Formula	Space group	System	Functional	Remark	Result
MnGaAlO4	Cmcm, No. 63	neutral Al on the Ga site, 28 atoms/cell	PBEsol+DMFT	not the ground state	highest long-lived on-site d-electron moment in the paramagnetic (PM) phase 4.867 μB; largest unscreened (instantaneous) d-shell local moment 4.880 μB
YGa3 (10-11) surface	R-3m, No. 166	slab thickness = 10.4 Å	DFT-r2SCAN	-	mean NN distance 2.778 Å; geometric slab thickness excluding atomic radii 9.133 Å; smallest interatomic separation 2.596 Å
Y3MnAl3Ge2	P-62m, No. 189	-	MACE-MPA-0 (machine-learned potential)	-	elastic stiffness c44 69.37 GPa; highest phonon frequency at q = 0 for the cell used in the calculation 269.8 1/cm; ν_VRH 0.217; longitudinal sound velocity v_l (polycrystalline) 5.277 km s⁻¹; polycrystalline transverse sound velocity 3.171 km s⁻¹; elastic-constant Debye temperature T_D 385.2 K
MgInAlO4	Cm	Cd substituting for Al (4-fold site), 1 in 4	DFT-r2SCAN	-	energy of substitution 5.79 eV
Zr3TiSe8	R-3m, No. 166	free-standing 2D crystal, 2L	HISS	doubtful: this k-mesh is coarse for a metal	ionization potential (IP) 6.30 eV
ScZrTiAl (100) surface	P4/nmm, No. 129	slab thickness = 8.3 Å	MS1	-	N(E) within ~0.2 eV of E_F 1.240 states/eV per atom
Sc5RhGa4	P4/mmm	-	DFT (LDA)	doubtful	N(E) within ~0.2 eV of E_F 0.470 states/eV per atom
Hf3S2SeTe3	P31m	neutral Te vacancy, 27-atom cell, from the pure elements	HSE06+D3(BJ)	doubtful: it includes the strain energy of another functional's geometry	energy of formation 3.55 eV
K2YSbS4	P2/m, No. 10	neutral Y on the K site (site 1 of 2), 32 atoms/cell	DFT-r2SCAN	-	mean outward displacement of first-shell atoms from the defect site -0.386 Å; max. displacement of host atoms 0.560 Å
Ti2Pd2Sn (0001) surface	R-3m, No. 166	slab thickness = 4.7 Å	r²SCAN+D3(BJ)-ATM	-	magnetic moment per atom 0.38 μB/atom
A15 Nb3Ge	-	-	MS-PBEl	-	N(E) within ~0.4 eV of E_F 1.068 states/eV per atom
Fe3Al2 (100) surface	Fdd2, No. 43	slab thickness = 6.4 Å	DFT-PBEsol	doubtful: the cells may differ in a second way, such as a distortion that only some of them made, so their differences needn't come from the stated change	surface energy per unit area 2.03 J/m^2
WMoS3Se	C2/m, No. 12	free-standing 2D crystal, 2L	DFT (LDA)	-	EA 4.63 eV
CaSc2Zn9 (100) surface	C2/m, No. 12	slab thickness = 12.8 Å	DFT-HSE06	-	N(E) within ~0.2 eV of E_F 0.428 states/eV per atom
CaCrF5	C2/m, No. 12	-	WC	-	largest single-site spin moment (m_max) 2.717 μB
NbRuRhAl	-	(110) slab, approximately 8 Å thick, with Ga on the outermost Al sites	HSEsol	-	work function φ 4.46 eV
Ta3NbW2Ru2	Pmm2, No. 25	neutral Ru monovacancy, 32 atoms/cell	DFT-HSE06	-	N(E) within ~0.4 eV of E_F 0.363 states/eV per atom
Fe2Pt3Ni3	I4_122, No. 98	neutral Ni monovacancy (next to 4 Fe, 4 Ni and 4 Pt), 32 atoms/cell	DFT-r2SCAN	-	N(E) within ~0.4 eV of E_F 0.583 states/eV per atom; DOS spin polarization near E_F -50.43 %; net spin magnetic moment per cell 40.28 μB; largest single-site spin moment (m_max) 3.448 μB
HfTi2O	Cmmm	(100) surface, 11.4 Å film	SevenNet-l3i5 (machine-learned potential)	-	surface energy per unit area 1.00 J/m^2
Sr2FeTaO6	Fm-3m, No. 225	P dopant on an O site, substituted fraction x = 1/24	DFT-r2SCAN	not the ground state; doubtful: two programs disagree under PBEsol	net spin magnetic moment per cell 19 μB
Al5BN3As3	P3m1	Te substituting for As (site 3 of 3), 1 in 12	DFT-r2SCAN	-	N(E) within ~0.4 eV of E_F 0.107 states/eV per atom
Mo2RuNi (100) surface	I4/mmm, No. 139	slab thickness = 7.6 Å	DFT-r2SCAN	-	N(E) within ~0.2 eV of E_F 0.840 states/eV per atom
NaHf2N3	P-3m1, No. 164	Sr dopant on a Na site, substituted fraction x = 1/4	DFT (LDA)	-	calculated largest E_g near the Fermi energy 1.279 eV; calculated E_gap (HOMO-LUMO) 0.000 eV
La4Ni3CO7	Immm, No. 71	distant pair	PBEsol+DMFT	-	highest long-lived on-site d-electron moment in the paramagnetic (PM) phase 0.606 μB; largest unscreened (instantaneous) d-shell local moment 1.080 μB